Computed values

crystal  symmetry  expt.  theory  largest atomic spin magnetic moment [μB]
K2NiF4-type MnK2F4  -  ordered moment = 4.54 μB (K2NiF4 type, single crystal, for Mn, 4.2 K, neutron scattering)  GGA-PBEsol  4.442
orthorhombic Cu3AgNi2F12  Cmmm  -  r²SCAN  1.740